DFT results

Calculations on orthorhombic calcium silver vanadium oxide (CaAgVO4) in Cmcm with r2SCAN yield an energy of formation of -2.41 eV/atom.
With PBEsol, we obtain for tetragonal lithium iron phosphide (LiFe2P2) in I4/mmm an energy of formation of -0.68 eV/atom.
With r2SCAN+rVV10, we obtain for triclinic KSn(SO4)F in P-1 an energy of formation of -1.96 eV/atom.
With r2SCAN, we obtain for B2 PtAl in Pm-3m an energy of formation of -0.98 eV/atom. When PtAl (P213) is measured, the formation enthalpy is -47.95 kcal/mol, or -1.04 eV/atom (298 K).
Calculations on cubic lanthanum lead hydride (La3PbH) in Pm-3m with PBEsol yield an energy of formation of -0.49 eV/atom.
With HSE06, we obtain for Zn(CN)2 in P-43m an energy of formation of 0.19 eV/atom. In the lab, Zn(CN)2 (phase not stated) shows a formation enthalpy of 22.9 kcal/mol (single crystal, 298.15 K).
Calculations on LiRaP in P63/mmc with r2SCAN yield an energy of formation of -0.99 eV/atom.
Calculations on BaMgH2F2 in Cmc21 with r2SCAN+rVV10 yield an energy of formation of -2.28 eV/atom.